First-principles data

Cu2O(100) with 5.6 bridging OH/nm² (model of native copper oxide), reaction [C4H9O3P]H* + Ru(EtCp)2 → [C4H9O3P]Ru(EtCp)* + EtCpH (Ru(EtCp)2 = bis(ethylcyclopentadienyl)ruthenium) at a full inhibitor layer of butylphosphonic acid (bound by BuPO3H2 + OH* → PC4H10O3* + H2O; 5.6 per nm²), less one molecule per cell,, 1.43 nm² surface unit cell
functional: rev-vdW-DF2//r2SCAN+rVV10
remark: not checked against measurements; from a constrained structure, not a true saddle; the reference layer relaxed to a lower form
transition-state energy (relative to the separated reactants): 4.76 eV
activation barrier (from the adsorbed state): 5.40 eV

Ag impurity at the Σ7 (321)[-111] symmetric tilt grain boundary of face-centered cubic Cu, solute concentration at the boundary of 1 atom/0.96 nm²
functional: DFT (r2SCAN)
remark: not checked against measurements
free-surface segregation energy from a substitutional site in bulk Cu (negative if bound) (solute at its most stable site on either fracture surface): -0.84 eV